{"compound": "potassium lutetium fluoride (KLuF4)", "space_group": "R-3m", "system": "neutral K antisite on the Lu site, pure-element reservoirs, 24-atom supercell", "method": "DFT (PBEsol)", "remark": "doubtful", "energy of formation [eV]": 12.83}
{"compound": "BiSb3Se3Te3", "space_group": "Cm", "system": "neutral Bi-on-Se antisite (next to 3 Bi and 3 Sb), 30-atom cell, from the pure elements", "method": "DFT-LDA", "remark": "doubtful: it includes the strain energy of another functional's geometry", "energy of formation [eV]": 1.59}
{"compound": "gallium aluminum antimonide (Ga5AlSb6)", "space_group": "P2", "system": "neutral Ga vacancy defect (site 2 of 3), pure-element reservoirs, 24-atom supercell", "method": "PET-OMAD-S (machine-learned potential)", "energy of formation [eV]": 2.13}
{"compound": "neodymium lanthanum telluride (NdLaTe6)", "system": "neutral Nd vacancy defect in a sheet, pure-element reservoirs, 32-atom supercell", "method": "DFT (PBEsol)", "remark": "doubtful", "energy of formation [eV]": 6.12}
{"compound": "sodium manganese zinc antimonide (Na2MnZnSb2)", "space_group": "P-4m2", "system": "neutral Na vacancy defect, pure-element reservoirs, 24-atom supercell", "method": "PET-OMat-S (machine-learned potential)", "energy of formation [eV]": 0.94}
{"compound": "titanium iridium silicide (Ti3IrSi4)", "space_group": "Pm", "system": "neutral Si antisite on the Ir site, pure-element reservoirs, 32-atom supercell", "method": "DFT (PBEsol)", "energy of formation [eV]": 2.28}
{"compound": "Pt", "system": "neutral N interstitial, pure-element reservoirs, 27-atom supercell", "method": "rev-vdW-DF2", "remark": "doubtful: it includes the strain energy of another functional's geometry", "energy of formation [eV]": 2.89}
{"compound": "In2Ga2P3Sb", "space_group": "Cmm2", "system": "neutral In vacancy defect, pure-element reservoirs, 32-atom supercell", "method": "PET-OMat-S (machine-learned potential)", "energy of formation [eV]": 2.56}
{"compound": "laitakarite (Bi4Se3)", "system": "neutral Bi vacancy defect (next to 6 Se), supercell size: 28 atoms, chemical potential limit: Se-rich", "method": "PBE+D3", "remark": "doubtful: it includes the strain energy of another functional's geometry", "energy of formation [eV]": 1.05}
{"compound": "MoSi3C4", "space_group": "P3m1", "system": "neutral Si antisite on the Mo site, pure-element reservoirs, 32-atom supercell", "method": "PW91", "remark": "doubtful: it includes the strain energy of another functional's geometry", "energy of formation [eV]": -1.07}
{"compound": "BaSrCd4P4", "space_group": "C2/m", "system": "neutral Cu interstitial, 30-atom cell, from the pure elements", "method": "DFT (r2SCAN)", "energy of formation [eV]": 1.89}
{"compound": "CdZnS2", "space_group": "P3m1", "system": "neutral O interstitial, 36-atom cell, from the pure elements", "method": "SevenNet-l3i5 (machine-learned potential)", "energy of formation [eV]": -0.13}
{"compound": "Ge2STe", "space_group": "Pm", "system": "neutral S vacancy defect, pure-element reservoirs, 32-atom supercell", "method": "DFT-LDA", "energy of formation [eV]": 2.05}
{"compound": "cobalt nickel silicide (CoNiSi2)", "space_group": "Pmc21", "system": "neutral Si vacancy defect (next to 2 Co, 4 Ni and 2 Si), pure-element reservoirs, 32-atom supercell", "method": "DFT (r2SCAN)", "remark": "doubtful: it includes the strain energy of another functional's geometry", "energy of formation [eV]": 2.97}
{"compound": "C", "space_group": "Fd-3m", "system": "neutral H interstitial, pure-element reservoirs, 54-atom supercell", "method": "MACE-MPA-0 (machine-learned potential)", "energy of formation [eV]": 3.52}
{"compound": "CuAu-ordered GaAlN2", "space_group": "P-4m2", "system": "neutral Ga vacancy, 32-atom cell, from the pure elements", "method": "PBEsol+D3", "remark": "doubtful: it includes the strain energy of another functional's geometry", "energy of formation [eV]": 7.90}
{"compound": "Mo2S2SeTe", "space_group": "P3m1", "system": "neutral Se vacancy defect, pure-element reservoirs, 24-atom supercell", "method": "DFT-LDA", "energy of formation [eV]": 3.15}
{"compound": "hafnium titanium nitride (HfTiN2)", "space_group": "P2/m", "system": "neutral Ti vacancy defect (site 2 of 2), pure-element reservoirs, 24-atom supercell", "method": "DFT (PBE)", "energy of formation [eV]": 2.26}
{"compound": "GeSi4C", "space_group": "P3m1", "system": "neutral Si-on-Ge antisite, 24-atom cell, from the pure elements", "method": "DFT (r2SCAN)", "energy of formation [eV]": -0.15}
{"compound": "GeSi3O8", "space_group": "Cmmm", "system": "neutral He interstitial, pure-element reservoirs, 24-atom supercell", "method": "DFT (r2SCAN)", "energy of formation [eV]": 3.22}
{"compound": "rhenium silver chloride (ReAg2Cl6)", "space_group": "R-3", "system": "neutral Ag antisite on the Re site, pure-element reservoirs, 36-atom supercell", "method": "DFT (PBEsol)", "remark": "not the ground state; doubtful: it includes the strain energy of another functional's geometry", "energy of formation [eV]": 0.66}
{"compound": "calcium fluoride (CaF2)", "space_group": "I4/mmm", "system": "neutral H interstitial, biaxially strained by +1.5% in the (001) plane, supercell of 24 atoms, calcium-rich", "method": "DFT (PBE)", "remark": "doubtful: it includes the strain energy of another functional's geometry", "energy of formation [eV]": 2.47}
{"compound": "tantalum molybdenum selenide (Ta3MoSe8)", "space_group": "P1", "system": "neutral Ta vacancy defect (site 1 of 3), pure-element reservoirs, 24-atom supercell", "method": "PBE+D3(BJ)", "energy of formation [eV]": 4.01}
{"compound": "MnP-type PdSi", "space_group": "Pnma", "system": "neutral Pd interstitial, 32-atom cell, Si-rich", "method": "DFT (PBE)", "remark": "doubtful: it includes the strain energy of another functional's geometry", "energy of formation [eV]": 3.09}